{"formula": "Sc3Ru2Al", "sg": "P4/mmm", "xc": "DFT-HSE06", "bulk modulus [GPa]": 123}